compound  symmetry  case  method  phonon thermal conductivity [W/mK]  lattice thermal conductivity without isotope scattering [W/mK]  phonon thermal conductivity for a grain size of 100 nm [W/mK]  lattice contribution to the thermal diffusivity [mm²/s]  heat capacity at constant volume (C_v) [MJ/(m³ K)]  heat-capacity-weighted relative anharmonic linewidth (% of phonon frequency)
Ni2Si(P2O7)2  C2/c  at 300 K  r2SCAN+U  3.1  3.1  2.5  1.4  2.20  2.0